Computed values

Calculations on InSiP3 [Pnma] (300 K) with r²SCAN yield a frequency below which heat is carried (50%) of 53 cm-1 and a frequency below which heat is carried (90%) of 187 cm-1.
With r2SCAN and HSE06, we obtain for LiOsF6 [R-3] a highest polar longitudinal frequency of 700 cm-1.